Relaxed structures from a DFT study of Ar at the Σ7 (21-30)[0001] symmetric tilt grain boundary in hcp Ru

They can include metastable forms and reference structures, such as a clean host or a free molecule. Learned potentials proposed many of the starting structures, and made any amorphous part.

A periodic cell (ArRu107), relaxed in r2SCAN with the first 16 atoms held:
108
Lattice="4.2623 7.1544 0 -4.2623 7.1544 0 0 0 24.4834" pbc="T T T"
Ru 1.066 2.713 0.559
Ru -1.065 4.311 0.594
Ru 1.066 9.867 0.559
Ru -1.065 11.465 0.594
Ru -3.196 7.284 0.99
Ru 1.066 7.285 0.99
Ru -1.065 8.839 1.774
Ru 3.197 8.84 1.774
Ru 1.066 2.329 22.514
Ru 1.066 9.484 22.514
Ru -1.065 6.449 23.426
Ru 3.197 6.448 23.426
Ru 1.066 4.989 23.677
Ru 1.066 12.144 23.677
Ru -1.065 8.812 23.876
Ru 3.197 8.812 23.876
Ru 1.066 4.822 2.063
Ru 1.066 11.976 2.063
Ru -1.065 6.307 2.334
Ru 3.197 6.308 2.335
Ru 1.066 2.253 3.123
Ru 1.066 9.407 3.125
Ru -1.066 3.799 3.295
Ru -1.065 10.954 3.294
Ru -3.196 6.866 3.826
Ru 1.066 6.865 3.827
Ru -1.064 8.387 4.287
Ru 3.197 8.386 4.286
Ru 1.066 4.32 4.769
Ru 1.066 11.475 4.766
Ru -1.065 5.859 5.033
Ru 3.197 5.859 5.034
Ru -3.196 8.922 5.724
Ru 1.066 8.919 5.729
Ru -1.065 3.298 5.976
Ru -1.065 10.453 5.975
Ru -3.197 6.382 6.512
Ru 1.066 6.38 6.513
Ru -1.063 7.903 6.893
Ru 3.195 7.902 6.893
Ru 1.066 3.834 7.432
Ru 1.066 10.987 7.435
Ru -1.058 5.367 7.688
Ru 3.19 5.368 7.688
Ru -3.197 8.43 8.369
Ru 1.066 8.417 8.383
Ru -1.063 2.809 8.645
Ru -1.067 9.963 8.645
Ru -3.196 5.895 9.118
Ru 1.065 5.889 9.176
Ru -1.068 7.417 9.577
Ru 3.2 7.417 9.577
Ru 1.066 3.341 10.118
Ru 1.067 10.485 10.106
Ru -1.066 4.874 10.297
Ru -1.064 12.026 10.294
Ru -3.197 8.009 11.043
Ru 1.066 7.954 11.076
Ru -1.076 2.311 11.329
Ru -1.055 9.466 11.329
Ru -3.198 5.445 11.614
Ru 1.068 5.415 11.681
Ru -1.228 7.042 12.39
Ru 3.361 7.046 12.398
Ru 1.067 2.858 12.803
Ru -1.178 4.419 12.848
Ru 1.065 9.971 12.839
Ru -0.955 11.575 12.848
Ar 1.057 5.941 13.934
Ru -3.197 5.537 14.021
Ru -1.02 2.258 14.269
Ru -1.108 9.413 14.27
Ru -3.195 7.92 14.485
Ru 1.068 8.113 14.705
Ru -1.111 4.838 15.385
Ru -1.02 11.992 15.384
Ru 1.065 3.271 15.541
Ru 1.065 10.485 15.535
Ru -1.079 7.402 16.141
Ru 3.212 7.402 16.14
Ru -3.197 5.929 16.565
Ru 1.067 5.909 16.579
Ru -1.06 2.827 17.02
Ru -1.069 9.981 17.02
Ru -3.196 8.477 17.275
Ru 1.067 8.463 17.295
Ru -1.075 5.398 18.01
Ru 3.208 5.399 18.011
Ru 1.066 3.87 18.226
Ru 1.066 11.029 18.237
Ru -1.069 7.938 18.755
Ru 3.201 7.938 18.755
Ru 1.067 6.415 19.146
Ru -3.196 6.42 19.184
Ru -1.067 3.34 19.695
Ru -1.064 10.494 19.696
Ru 1.066 1.806 19.918
Ru 1.066 8.962 19.927
Ru -1.061 5.897 20.648
Ru 3.193 5.897 20.648
Ru 1.066 4.37 20.918
Ru 1.066 11.526 20.922
Ru -1.064 8.458 21.357
Ru 3.197 8.457 21.356
Ru -3.196 6.948 21.797
Ru 1.066 6.947 21.801
Ru -1.064 3.898 22.406
Ru -1.066 11.053 22.405

A periodic cell (ArRu108), relaxed in r2SCAN with the first 16 atoms held:
109
Lattice="4.2623 7.1544 0 -4.2623 7.1544 0 0 0 24.4834" pbc="T T T"
Ru 1.066 2.713 0.559
Ru -1.065 4.311 0.594
Ru 1.066 9.867 0.559
Ru -1.065 11.465 0.594
Ru -3.196 7.284 0.99
Ru 1.066 7.285 0.99
Ru -1.065 8.839 1.774
Ru 3.197 8.84 1.774
Ru 1.066 2.329 22.514
Ru 1.066 9.484 22.514
Ru -1.065 6.449 23.426
Ru 3.197 6.448 23.426
Ru 1.066 4.989 23.677
Ru 1.066 12.144 23.677
Ru -1.065 8.812 23.876
Ru 3.197 8.812 23.876
Ru 1.071 4.816 2.044
Ru 1.071 11.972 2.041
Ru -1.057 6.298 2.303
Ru 3.202 6.3 2.306
Ru 1.072 2.236 3.098
Ru 1.073 9.39 3.094
Ru -1.054 3.785 3.263
Ru -1.057 10.941 3.264
Ru -3.185 6.844 3.781
Ru 1.079 6.847 3.788
Ru -1.056 8.363 4.237
Ru 3.212 8.357 4.24
Ru 1.08 4.294 4.723
Ru 1.081 11.449 4.719
Ru -1.05 5.828 4.974
Ru 3.211 5.829 4.978
Ru -3.183 8.882 5.682
Ru 1.086 8.886 5.661
Ru -1.051 3.261 5.915
Ru -1.043 10.416 5.917
Ru -3.173 6.341 6.448
Ru 1.084 6.339 6.455
Ru -1.042 7.861 6.78
Ru 3.217 7.858 6.825
Ru 1.085 3.779 7.374
Ru 1.093 10.946 7.378
Ru -1.038 5.316 7.605
Ru -1.041 12.469 7.609
Ru -3.168 8.372 8.265
Ru 1.098 8.379 8.267
Ru -1.024 2.72 8.578
Ru -1.047 9.905 8.583
Ru -3.167 5.816 9.043
Ru 1.088 5.822 9.067
Ru -1.021 7.405 9.344
Ru 3.195 7.34 9.382
Ru 1.107 3.271 10.048
Ru 1.085 10.42 10.017
Ru -1.011 4.759 10.189
Ru -1.049 11.955 10.199
Ru 1.171 7.934 10.928
Ru -1.102 2.378 11.286
Ru -1 9.441 11.287
Ru 1.108 5.407 11.608
Ru 1.105 12.412 11.559
Ru -1.001 6.84 11.687
Ar -3.755 7.656 11.687
Ru -1.069 4.446 12.849
Ru 1.052 10.02 12.829
Ru -1.05 11.595 12.818
Ru 1.078 2.986 12.896
Ru 3.026 6.952 13.545
Ru -1.117 6.965 13.865
Ru 1.022 12.574 14.042
Ru 1.046 5.383 14.058
Ru -1.086 2.349 14.374
Ru -1.083 9.499 14.374
Ru -3.254 8.005 14.796
Ru 1.052 8.014 14.773
Ru -1.086 12.075 15.422
Ru -1.101 4.893 15.45
Ru 1.039 3.372 15.636
Ru 1.039 10.529 15.618
Ru 3.167 7.463 16.209
Ru -1.088 7.479 16.323
Ru 1.038 5.948 16.583
Ru -3.229 5.955 16.586
Ru -1.091 2.849 17.099
Ru -1.087 10.008 17.091
Ru -3.234 8.48 17.378
Ru 1.053 8.482 17.374
Ru 3.174 5.429 18.039
Ru -1.087 5.424 18.051
Ru 1.047 3.893 18.289
Ru 1.046 11.047 18.285
Ru 3.176 7.962 18.836
Ru -1.083 7.971 18.853
Ru -3.216 6.443 19.223
Ru 1.051 6.444 19.223
Ru -1.081 3.37 19.74
Ru -1.08 10.528 19.739
Ru 1.05 1.84 19.967
Ru 1.054 8.997 19.967
Ru -1.077 5.915 20.69
Ru 3.185 5.914 20.683
Ru 1.054 4.391 20.954
Ru 1.055 11.546 20.955
Ru -1.074 8.472 21.389
Ru 3.187 8.468 21.385
Ru -3.207 6.96 21.831
Ru 1.057 6.959 21.831
Ru -1.071 3.897 22.426
Ru -1.072 11.051 22.424

A slab (ArRu107, net moment 6.9 μB), relaxed in r2SCAN with the first 16 atoms held:
108
Lattice="4.2623 7.1544 0 -4.2623 7.1544 0 0 0 36.46" pbc="T T F"
Ru 1.067 2.347 16.278
Ru 1.067 9.502 16.278
Ru -1.064 6.462 17.182
Ru 3.198 6.462 17.182
Ru 1.067 4.999 17.436
Ru 1.067 12.153 17.436
Ru -1.064 8.826 17.639
Ru 3.198 8.826 17.639
Ru 1.067 2.718 18.807
Ru -1.064 4.32 18.838
Ru 1.067 9.873 18.807
Ru -1.064 11.473 18.838
Ru -3.195 7.293 19.244
Ru 1.067 7.293 19.244
Ru -1.064 8.841 20.022
Ru 3.198 8.842 20.022
Ru -1.064 4.442 6.503
Ru -1.064 11.597 6.503
Ru 1.067 2.882 6.757
Ru 1.067 10.037 6.757
Ru -1.064 6.93 7.323
Ru 3.198 6.93 7.323
Ru -3.195 5.443 7.581
Ru 1.067 5.443 7.581
Ru -1.064 2.341 8.143
Ru -1.064 9.495 8.143
Ru -3.195 8.003 8.433
Ru 1.067 8.003 8.432
Ru -1.064 4.934 9.028
Ru -1.064 12.088 9.028
Ru 1.067 3.41 9.304
Ru 1.067 10.564 9.304
Ru -1.064 7.469 9.899
Ru 3.198 7.469 9.899
Ru -3.195 5.951 10.221
Ru 1.067 5.951 10.221
Ru -1.064 2.875 10.799
Ru -1.064 10.03 10.799
Ru -3.195 8.494 11.066
Ru 1.067 8.494 11.066
Ru -1.064 5.438 11.723
Ru 3.198 5.438 11.723
Ru 1.067 3.908 11.991
Ru 1.067 11.062 11.99
Ru -1.064 7.978 12.538
Ru 3.198 7.978 12.538
Ru -3.195 6.455 12.91
Ru 1.067 6.455 12.911
Ru -1.064 3.386 13.449
Ru -1.064 10.541 13.449
Ru 1.067 1.853 13.683
Ru 1.067 9.008 13.683
Ru -1.064 5.928 14.39
Ru 3.198 5.928 14.39
Ru 1.067 4.403 14.683
Ru 1.067 11.557 14.684
Ru -1.064 8.488 15.116
Ru 3.198 8.488 15.116
Ru -3.195 6.971 15.552
Ru 1.067 6.971 15.552
Ru -1.064 3.916 16.167
Ru -1.064 11.07 16.167
Ru 1.067 4.814 20.319
Ru 1.067 11.971 20.315
Ru -1.063 6.303 20.6
Ru 3.197 6.303 20.6
Ru 1.067 2.236 21.374
Ru 1.067 9.39 21.373
Ru -1.065 3.786 21.544
Ru -1.063 10.94 21.544
Ru -3.195 6.846 22.093
Ru 1.067 6.845 22.101
Ru -1.063 8.361 22.533
Ru 3.197 8.361 22.533
Ru 1.067 4.295 23.023
Ru 1.067 11.45 23.026
Ru -1.06 5.834 23.304
Ru 3.194 5.834 23.304
Ru -3.195 8.882 23.975
Ru 1.067 8.881 23.972
Ru -1.064 3.266 24.219
Ru -1.065 10.421 24.219
Ru -3.195 6.336 24.781
Ru 1.067 6.333 24.808
Ru -1.065 7.858 25.145
Ru 3.199 7.858 25.145
Ru 1.067 3.786 25.698
Ru 1.067 10.944 25.684
Ru -1.062 5.309 25.973
Ru -1.066 12.464 25.973
Ru -3.195 8.412 26.618
Ru 1.067 8.387 26.629
Ru -1.062 2.777 26.895
Ru -1.066 9.931 26.895
Ru -3.195 5.838 27.428
Ru 1.067 5.836 27.48
Ru -1.069 7.334 27.787
Ru 3.203 7.334 27.787
Ru 1.067 3.328 28.329
Ru 1.067 10.392 28.362
Ru -1.112 4.788 28.604
Ru -1.016 11.942 28.604
Ru -3.195 7.731 29.21
Ru 1.067 7.881 29.165
Ru -1 2.254 29.422
Ru -1.128 9.408 29.423
Ru -3.195 5.449 29.944
Ar 1.144 6.551 32.144

A slab (ArRu107, net moment 6.9 μB), relaxed in r2SCAN with the first 16 atoms held:
108
Lattice="4.2623 7.1544 0 -4.2623 7.1544 0 0 0 36.46" pbc="T T F"
Ru 1.067 2.347 16.278
Ru 1.067 9.502 16.278
Ru -1.064 6.462 17.182
Ru 3.198 6.462 17.182
Ru 1.067 4.999 17.436
Ru 1.067 12.153 17.436
Ru -1.064 8.826 17.639
Ru 3.198 8.826 17.639
Ru 1.067 2.718 18.807
Ru -1.064 4.32 18.838
Ru 1.067 9.873 18.807
Ru -1.064 11.473 18.838
Ru -3.195 7.293 19.244
Ru 1.067 7.293 19.244
Ru -1.064 8.841 20.022
Ru 3.198 8.842 20.022
Ru -1.064 4.442 6.503
Ru -1.064 11.597 6.503
Ru 1.067 2.882 6.757
Ru 1.067 10.037 6.757
Ru -1.064 6.93 7.323
Ru 3.198 6.93 7.323
Ru -3.195 5.443 7.581
Ru 1.067 5.443 7.581
Ru -1.064 2.341 8.143
Ru -1.064 9.495 8.143
Ru -3.195 8.003 8.433
Ru 1.067 8.003 8.432
Ru -1.064 4.934 9.028
Ru -1.064 12.088 9.028
Ru 1.067 3.41 9.304
Ru 1.067 10.564 9.304
Ru -1.064 7.469 9.899
Ru 3.198 7.469 9.899
Ru -3.195 5.951 10.221
Ru 1.067 5.951 10.221
Ru -1.064 2.875 10.799
Ru -1.064 10.03 10.799
Ru -3.195 8.494 11.066
Ru 1.067 8.494 11.066
Ru -1.064 5.438 11.723
Ru 3.198 5.438 11.723
Ru 1.067 3.908 11.991
Ru 1.067 11.062 11.99
Ru -1.064 7.978 12.538
Ru 3.198 7.978 12.538
Ru -3.195 6.455 12.911
Ru 1.067 6.455 12.911
Ru -1.064 3.386 13.449
Ru -1.064 10.541 13.449
Ru 1.067 1.853 13.683
Ru 1.067 9.008 13.683
Ru -1.064 5.928 14.39
Ru 3.198 5.928 14.39
Ru 1.067 4.403 14.684
Ru 1.067 11.557 14.684
Ru -1.064 8.488 15.116
Ru 3.198 8.488 15.116
Ru -3.195 6.971 15.552
Ru 1.067 6.971 15.552
Ru -1.064 3.916 16.167
Ru -1.064 11.07 16.167
Ru 1.067 4.814 20.319
Ru 1.067 11.971 20.315
Ru -1.063 6.303 20.6
Ru 3.197 6.303 20.6
Ru 1.067 2.236 21.374
Ru 1.067 9.39 21.373
Ru -1.065 3.786 21.545
Ru -1.063 10.94 21.544
Ru -3.195 6.846 22.093
Ru 1.067 6.845 22.101
Ru -1.064 8.361 22.533
Ru 3.197 8.361 22.533
Ru 1.067 4.295 23.023
Ru 1.067 11.45 23.026
Ru -1.06 5.834 23.304
Ru 3.194 5.834 23.304
Ru -3.195 8.882 23.975
Ru 1.067 8.881 23.972
Ru -1.064 3.266 24.219
Ru -1.065 10.421 24.219
Ru -3.195 6.336 24.781
Ru 1.067 6.333 24.808
Ru -1.065 7.858 25.145
Ru 3.199 7.858 25.145
Ru 1.067 3.786 25.698
Ru 1.067 10.944 25.685
Ru -1.062 5.309 25.973
Ru -1.066 12.464 25.973
Ru -3.195 8.412 26.618
Ru 1.067 8.387 26.63
Ru -1.062 2.777 26.895
Ru -1.066 9.931 26.895
Ru -3.195 5.838 27.428
Ru 1.067 5.836 27.48
Ru -1.069 7.334 27.787
Ru 3.203 7.334 27.787
Ru 1.067 3.328 28.329
Ru 1.067 10.392 28.362
Ru -1.112 4.788 28.604
Ru -1.016 11.942 28.604
Ru -3.195 7.732 29.21
Ru 1.067 7.881 29.165
Ru -1.001 2.254 29.422
Ru -1.128 9.409 29.422
Ru -3.195 5.449 29.944
Ar 1.068 6.618 32.151

A slab (ArRu108, net moment 5.6 μB), relaxed in r2SCAN with the first 16 atoms held:
109
Lattice="4.2623 7.1544 0 -4.2623 7.1544 0 0 0 36.46" pbc="T T F"
Ru 1.067 2.347 16.278
Ru 1.067 9.502 16.278
Ru -1.064 6.462 17.182
Ru 3.198 6.462 17.182
Ru 1.067 4.999 17.436
Ru 1.067 12.153 17.436
Ru -1.064 8.826 17.639
Ru 3.198 8.826 17.639
Ru 1.067 2.718 18.807
Ru -1.064 4.32 18.838
Ru 1.067 9.873 18.807
Ru -1.064 11.473 18.838
Ru -3.195 7.293 19.244
Ru 1.067 7.293 19.244
Ru -1.064 8.841 20.022
Ru 3.198 8.842 20.022
Ar 1.049 8.664 3.769
Ru -1.062 4.444 6.504
Ru -1.067 11.598 6.504
Ru 1.067 2.883 6.757
Ru 1.067 10.038 6.755
Ru -1.066 6.929 7.324
Ru 3.199 6.929 7.324
Ru -3.196 5.442 7.58
Ru 1.067 5.445 7.581
Ru -1.064 2.34 8.143
Ru -1.065 9.494 8.143
Ru -3.196 8.003 8.433
Ru 1.067 8.003 8.432
Ru -1.064 4.933 9.027
Ru -1.065 12.087 9.027
Ru 1.067 3.409 9.304
Ru 1.067 10.563 9.299
Ru -1.064 7.469 9.899
Ru 3.198 7.469 9.899
Ru -3.196 5.95 10.22
Ru 1.067 5.951 10.221
Ru -1.065 2.876 10.798
Ru -1.064 10.03 10.798
Ru -3.196 8.494 11.066
Ru 1.067 8.494 11.066
Ru -1.065 5.438 11.723
Ru 3.198 5.438 11.723
Ru 1.067 3.908 11.99
Ru 1.067 11.063 11.992
Ru -1.064 7.978 12.538
Ru 3.198 7.978 12.538
Ru -3.196 6.455 12.91
Ru 1.067 6.455 12.91
Ru -1.064 3.386 13.449
Ru -1.065 10.54 13.449
Ru 1.067 1.853 13.683
Ru 1.067 9.008 13.682
Ru -1.064 5.928 14.39
Ru 3.198 5.928 14.39
Ru 1.067 4.403 14.683
Ru 1.067 11.557 14.683
Ru -1.064 8.488 15.116
Ru 3.198 8.488 15.116
Ru -3.195 6.971 15.552
Ru 1.067 6.971 15.552
Ru -1.064 3.916 16.167
Ru -1.064 11.07 16.167
Ru 1.067 4.814 20.316
Ru 1.067 11.969 20.317
Ru -1.064 6.302 20.596
Ru 3.198 6.302 20.596
Ru 1.067 2.236 21.374
Ru 1.067 9.39 21.374
Ru -1.064 3.785 21.547
Ru -1.064 10.939 21.547
Ru -3.195 6.845 22.091
Ru 1.067 6.845 22.091
Ru -1.064 8.362 22.531
Ru 3.198 8.362 22.531
Ru 1.067 4.296 23.026
Ru 1.067 11.45 23.026
Ru -1.064 5.835 23.305
Ru 3.198 5.835 23.305
Ru -3.195 8.877 23.977
Ru 1.067 8.877 23.977
Ru -1.064 3.266 24.227
Ru -1.064 10.42 24.227
Ru -3.196 6.338 24.78
Ru 1.067 6.338 24.78
Ru -1.064 7.86 25.15
Ru 3.198 7.86 25.15
Ru 1.067 3.783 25.695
Ru 1.067 10.938 25.695
Ru -1.064 5.309 25.962
Ru -1.064 12.463 25.962
Ru -3.195 8.409 26.614
Ru 1.067 8.409 26.614
Ru -1.064 2.785 26.909
Ru -1.064 9.939 26.909
Ru -3.196 5.826 27.438
Ru 1.067 5.826 27.438
Ru -1.064 7.34 27.794
Ru 3.198 7.34 27.794
Ru 1.067 3.287 28.35
Ru 1.067 10.441 28.35
Ru -1.064 4.813 28.643
Ru -1.064 11.967 28.643
Ru -3.195 7.732 29.194
Ru 1.067 7.731 29.194
Ru -1.064 2.219 29.443
Ru -1.064 9.374 29.443
Ru -3.195 5.501 29.959
Ru 1.067 5.501 29.959

A slab (ArRu107, net moment 7.2 μB), relaxed in r2SCAN with the first 16 atoms held:
108
Lattice="4.2623 7.1544 0 -4.2623 7.1544 0 0 0 36.46" pbc="T T F"
Ru 1.067 2.347 16.278
Ru 1.067 9.502 16.278
Ru -1.064 6.462 17.182
Ru 3.198 6.462 17.182
Ru 1.067 4.999 17.436
Ru 1.067 12.153 17.436
Ru -1.064 8.826 17.639
Ru 3.198 8.826 17.639
Ru 1.067 2.718 18.807
Ru -1.064 4.32 18.838
Ru 1.067 9.873 18.807
Ru -1.064 11.473 18.838
Ru -3.195 7.293 19.244
Ru 1.067 7.293 19.244
Ru -1.064 8.841 20.022
Ru 3.198 8.842 20.022
Ar 3.215 5.907 3.911
Ru -1.064 4.425 6.495
Ru -1.063 11.609 6.587
Ru 1.032 2.88 6.797
Ru 1.102 10.034 6.797
Ru -1.064 6.926 7.318
Ru -3.198 5.478 7.628
Ru 1.07 5.478 7.628
Ru -1.064 9.487 8.108
Ru -1.064 2.328 8.188
Ru -3.198 7.961 8.41
Ru 1.07 7.962 8.41
Ru -1.064 4.918 9.006
Ru -1.064 12.124 9.06
Ru 1.077 3.419 9.318
Ru 1.057 10.573 9.318
Ru -1.064 7.472 9.883
Ru 3.199 7.452 9.905
Ru -3.192 5.944 10.236
Ru 1.065 5.944 10.236
Ru -1.064 2.883 10.799
Ru -1.064 10.051 10.786
Ru -3.19 8.501 11.057
Ru 1.062 8.501 11.057
Ru -1.064 5.441 11.731
Ru 3.198 5.437 11.74
Ru 1.062 3.911 11.999
Ru 1.072 11.066 11.999
Ru -1.064 7.981 12.532
Ru 3.198 7.98 12.514
Ru -3.193 6.458 12.913
Ru 1.065 6.458 12.913
Ru -1.064 3.388 13.455
Ru -1.064 10.539 13.451
Ru 1.066 1.851 13.679
Ru 1.069 9.005 13.679
Ru -1.064 5.93 14.391
Ru 3.198 5.93 14.397
Ru 1.069 4.405 14.685
Ru 1.066 11.559 14.685
Ru -1.064 8.493 15.116
Ru 3.198 8.488 15.113
Ru -3.194 6.973 15.553
Ru 1.065 6.973 15.554
Ru -1.064 3.917 16.166
Ru -1.064 11.071 16.165
Ru 1.067 4.814 20.317
Ru 1.067 11.969 20.317
Ru -1.064 6.302 20.596
Ru 3.198 6.302 20.596
Ru 1.067 2.236 21.374
Ru 1.067 9.39 21.374
Ru -1.064 3.785 21.547
Ru -1.064 10.939 21.547
Ru -3.195 6.845 22.092
Ru 1.067 6.845 22.092
Ru -1.064 8.363 22.531
Ru 3.198 8.362 22.531
Ru 1.067 4.296 23.026
Ru 1.067 11.45 23.026
Ru -1.064 5.835 23.305
Ru 3.198 5.835 23.305
Ru -3.195 8.877 23.978
Ru 1.067 8.877 23.978
Ru -1.064 3.266 24.227
Ru -1.064 10.42 24.228
Ru -3.195 6.338 24.78
Ru 1.067 6.338 24.78
Ru -1.064 7.86 25.15
Ru 3.198 7.86 25.15
Ru 1.067 3.784 25.695
Ru 1.067 10.938 25.695
Ru -1.064 5.309 25.962
Ru -1.064 12.463 25.962
Ru -3.195 8.409 26.614
Ru 1.067 8.409 26.614
Ru -1.064 2.785 26.909
Ru -1.064 9.939 26.909
Ru -3.195 5.826 27.438
Ru 1.067 5.826 27.438
Ru -1.064 7.34 27.795
Ru 3.198 7.34 27.795
Ru 1.067 3.287 28.351
Ru 1.067 10.441 28.351
Ru -1.064 4.813 28.643
Ru -1.064 11.967 28.643
Ru -3.195 7.732 29.194
Ru 1.067 7.732 29.194
Ru -1.064 2.22 29.444
Ru -1.064 9.374 29.444
Ru -3.195 5.501 29.959
Ru 1.067 5.501 29.959
